We ran LAK on r2SCAN geometries on an In atom (bonded to 6 O; 3.51 Å from the defect) at an O vacancy holding one H (charge -1; as H on metal; the missing O was bonded to 2 In and 1 Zn; nearest metals In at 2.0 Å, In at 2.1 Å, Zn at 2.7 Å, Zn at 3.5 Å and In at 3.6 Å) in underdense amorphous InGaZnO₄ of density 5.53 g/cm³ (remark: such values missed their lab check, which had only other elements; a learned potential made the glass; it may ionize in a larger cell; metals trap two of the electrons, and in HSE06 such forms are almost never as stable as charge +1) and found that its quadrupole coupling C_Q of ¹¹⁵In is -151 MHz.